Calculated properties

- shorted FeCAP made of (001)-oriented Pca21 Hf$_{0.5}$Zr$_{0.5}$O$_2$ and W(110) electrodes, 8 cation planes thick, ordered alloy, bcc W strained to fit the film, abrupt single-domain model, polarization counted from cubic fluorite, with 1/2 O removed and 1/2 N added for each outermost cation at its top interface, polarized toward the top interface: r2SCAN+rVV10 (remark: not checked against measurements) E$_⊥$ in the film (normal to the film plane, negative if opposing P) -1.6 MV/cm
- short-circuited NbN(111)/Al$_{0.75}$Y$_{0.25}$N(0001)/NbN(111) capacitor with a wurtzite film and Nb-terminated electrodes, 8 cation layers thick, ordered alloy with minority cations in zigzag chains, rock-salt NbN strained to match the film, abrupt interfaces, single domain: RPBE on r2SCAN+rVV10 geometries (remark: not checked against measurements; the electrode is strained by up to 7.4%; an electrode reconstructed) E$_⊥$ in the film (normal to the film plane, negative if opposing P) 1.6 MV/cm
- shorted FeCAP made of (111)-oriented Pca21 Hf$_{0.5}$Zr$_{0.5}$O$_2$ and Ru(0001) electrodes, 6 cation planes thick, ordered alloy, hcp Ru strained to fit the film, abrupt single-domain model, polarization counted from cubic fluorite, with 1 O removed for each outermost cation at its top interface, polarized toward the top interface: PBEsol on r2SCAN+rVV10 geometries (remark: not checked against measurements) E$_⊥$ in the film (normal to the film plane, negative if opposing P) -1.6 MV/cm
- a shorted capacitor of tetragonal (P4mm) PbTiO3 (001) between RuO2-ended SrRuO3(001) electrodes, 17 cation planes thick, ending in PbO, cubic perovskite SrRuO3 strained to fit the film, abrupt single-domain model, with Ba in place of all the outermost cations at its top interface, polarized away from the top interface: LDA on r2SCAN+rVV10 geometries (remark: not checked against measurements; sensitive to spin; a band edge is near the Fermi level in r2SCAN+rVV10, so carriers may spill into the film) E$_⊥$ in the film (normal to the film plane, negative if opposing P) -4.0 MV/cm